- Ir4As4Te3Se (space group R3): SCAN0 energy at which optical absorption first reaches 10 per micrometre 3.300 eV, reflectivity R(λ = 589 nm) 34.31 %, refractive index at 589 nm 3.829, extinction coefficient k at 589 nm 0.000, refractive index at 193 nm 2.682, extinction coefficient k at 193 nm 3.170
- Cd4ZnSe2Te3 (space group No. 44), (0 1 0) slab, 4.4 Å film: HSE06 average nearest-neighbor distance 2.622 Å, slab thickness between the outermost nuclei 2.935 Å, minimum interatomic distance 2.569 Å
- LaInO (lanthanum indium oxide) (space group No. 129): GAM (remark: doubtful) density of electronic states g(E) within roughly 0.2 eV on either side of the Fermi level 0.515 states/eV per atom
- CoNi intermetallic (space group No. 59), neutral Va(Co) (next to 5 Co and 7 Ni), 24-atom cell, Ni-rich: r2SCAN formation enthalpy 1.8 eV
- Pd3Au2Al intermetallic (space group No. 65), (0 1 0) slab, 12.4 Å film: HSE06 (remark: doubtful: it includes the strain energy of another functional's geometry) specific surface energy 1.4 J/m2
- BaCu2Al3 intermetallic (space group No. 191), Pd(Cu), 1 in 12: HSE06 density of electronic states g(E) within roughly 0.4 eV on either side of the Fermi level 0.306 states/eV per atom
- Ti2Pd2In intermetallic (space group No. 127), (1 0 0) slab, 3.7 Å film: PBEsol specific surface energy 1.8 J/m2
- Y2ZnAl intermetallic (space group No. 225): vdW-DF-C09 density of electronic states g(E) within roughly 0.2 eV on either side of the Fermi level 0.632 states/eV per atom, average vF 3.650 10⁵ m/s
- Ba2NbN3 (space group C2/c), (001) surface, 6.6 Å film: r2SCAN electron affinity 1.4 eV
- Ru4Rh3 intermetallic (space group No. 176), (0001) slab, 4.3 Å film: PBEsol work function 5.2 eV
- Ru3CoAl4 intermetallic (space group No. 139), (1 0 0) slab, 4.2 Å film: r2SCAN specific surface energy 2.4 J/m2
- ZrAg3S4 (zirconium silver sulfide) (space group No. 215), neutral Va(Ag), 32-atom cell: rSCAN density of electronic states g(E) within roughly 0.4 eV on either side of the Fermi level 0.686 states/eV per atom
- Mg3HfTi2N6 (magnesium hafnium titanium nitride) (space group No. 12): HSE06 calculated electronic band gap 1.5 eV
- CaAuZn3 (space group Cmcm), (110) surface, 20.5 Å film: HSE06 density of electronic states g(E) within roughly 0.2 eV on either side of the Fermi level 0.399 states/eV per atom
- ordered HfIn0.5Al0.5 (space group No. 123): vdW-DF2 density of electronic states g(E) within roughly 0.4 eV on either side of the Fermi level 0.719 states/eV per atom
- Cd5S2SeTe2 (space group No. 8): HSE06 calculated largest Eg near the Fermi energy 1.285 eV, calculated electronic gap between occupied and empty levels 1.285 eV
- 6H-ZnS (space group P63mc), Sb substituting for S (site 1 of 3), 1 in 24: r2SCAN (remark: doubtful: the moment doesn't fit the electron count, so bands are partly filled on this k-mesh) M_tot per cell 0.778 Bohr magnetons, largest local spin magnetic moment μ_spin 0.209 Bohr magnetons
- ordered W0.625Mo0.375 (space group No. 25): PBEsol density of electronic states g(E) within roughly 0.4 eV on either side of the Fermi level 0.541 states/eV per atom
- TaAs2 (tantalum diarsenide) (space group No. 139): r2SCAN formation enthalpy -0.2 eV/atom
- KNaLi2Ti2Cr2Se8 (space group No. 12): SevenNet-0 (machine-learned potential) average volume per atom 21 Å^3/atom
- InAl2NAs2 (space group No. 156), (11-20) slab, 3.9 Å film: PBEsol specific surface energy 0.6 J/m2
- Cu7Zn2Ga2 (space group Imm2), (010) surface, 10.8 Å film: LDA density of electronic states g(E) within roughly 0.2 eV on either side of the Fermi level 0.288 states/eV per atom
- Ti4BiN2S (space group P-6m2), (11-20) surface, 6.4 Å film: WC (remark: doubtful: it includes the strain energy of another functional's geometry) specific surface energy 1.7 J/m2
- CaCuBi intermetallic (space group No. 216), (1 1 0) slab, 7.0 Å film: optB88-vdW electron affinity 3.7 eV
- Zr6FeGaSn (space group P-6): GAM density of electronic states g(E) within roughly 0.4 eV on either side of the Fermi level 1.068 states/eV per atom, E_mix (ref. Zr6FeGa2 and Zr6FeSn2, both P-62m) -1.124 meV atom⁻¹
- NaSr3RuO6 (sodium strontium ruthenium oxide) (space group No. 167), neutral Va(Na), 44-atom cell, from the pure elements: MACE-MPA-0 (machine-learned potential) (remark: not the ground state) formation enthalpy 2.2 eV
- Zr2TiN (zirconium titanium nitride) (space group No. 71): HSE06 density of electronic states g(E) within roughly 0.4 eV on either side of the Fermi level 0.451 states/eV per atom
- Y2RuCo intermetallic (space group No. 123), Mn(Co), 1 in 8: r2SCAN (remark: doubtful: the cells may be in different spin or electronic states, so their differences needn't come from the stated change) density of electronic states g(E) within roughly 0.4 eV on either side of the Fermi level 0.715 states/eV per atom, M_tot per cell 7.657 Bohr magnetons
- CoPd3Se6 (cobalt palladium selenide) (space group No. 148): HSE06 density of electronic states g(E) within roughly 0.4 eV on either side of the Fermi level 0.302 states/eV per atom, Hill shear modulus 14.35 GPa, E_VRH 39.98 GPa, C11 129.3 GPa, C12 58.63 GPa, C13 42.42 GPa
- InGa2Al3P6 (indium gallium aluminum phosphide) (space group No. 5), (1 0 0) slab, 17.6 Å film: HSE06 electron affinity 4.2 eV
- CsAsF4 (cesium tetrafluoroarsenite) (space group No. 5): HSE06 formation enthalpy -2.5 eV/atom
- LaCu2InO4 (lanthanum copper indium oxide) (space group No. 164): MACE-MPA-0 (machine-learned potential) bulk modulus K 106 GPa